Calculated properties

RbTlIn2S4 in P4/mcc by DFT (r2SCAN) => magnetization M 0.00 Bohr magnetons per atom
tetragonal boron trifluoride in P41212 by r2SCAN+D4 => volumetric mass density 2.15 g/cm³, decomposition energy (negative if stable) -552 meV per atom [lab value: BF3 (phase not stated): density 1.87 g/cm³ (143 K, solid, relative density)]
orthorhombic RbBaCrO4 in Ama2 by r2SCAN+U => volumetric mass density 4.25 g/cm³, decomposition energy (negative if stable) 88 meV per atom
tetragonal Ba2Sr2Cu3FeO8 in P-4m2 by DFT (r2SCAN) => formation energy from the elements -2.01 eV per atom
LiO2 in Pnma by DFT (r2SCAN) => formation energy from the elements -0.98 eV per atom
trigonal Eu2CuZnSn2 in P3m1 by r2SCAN+rVV10 => volumetric mass density 7.67 g/cm³, decomposition energy (negative if stable) 18 meV per atom, cohesive energy per atom 3.51 eV per atom, DOS at EF 0.90 per eV per atom
monoclinic Na2MnTeO6 in P21/c by DFT (PBE) => volumetric mass density 4.99 g/cm³, decomposition energy (negative if stable) 154 meV per atom, cohesive energy per atom 4.11 eV per atom
Y2Fe6Co9Ni2 in R-3m by DFT (r2SCAN) => largest atom-resolved magnetic moment 2.86 μB, magnetization 1.50 T, magnitude of the spin polarisation P at the Fermi energy 64 %, energy gain of the FM state over the most stable alternative spin configuration 163.4 meV per magnetic atom
CaSO4 in Cmcm, no spin by DFT (PBE) => B0 59 GPa [lab value: CaSO4 (anhydrite, Cmcm): bulk modulus 56.1 GPa (isotropic polycrystal average)]
RbPS3 in C2221 by HSEsol => theoretical minimum direct energy gap 3.97 eV, volumetric mass density 2.59 g/cm³, decomposition energy (negative if stable) 11 meV per atom
pyrochlore Ho2V2O7 by r2SCAN+U (remark: 4f moments left out) => largest atom-resolved magnetic moment 0.84 μB, magnetization 0.19 T, energy gain of the FM state over the most stable alternative spin configuration 8 meV per magnetic atom
tetragonal BaB2Se4 in P4/nbm by DFT (PBE) => volumetric mass density 4.46 g/cm³, cohesive energy per atom 4.28 eV per atom